## La3Cu4As4O2 [I4/mmm]
r2SCAN results
volume-normalised absorption cross-section of a small spherical particle in water over 400–700 nm: 13 μm²/μm³
volume-normalised absorption cross-section of a small spherical particle in water over 700–1350 nm: 6.3 μm²/μm³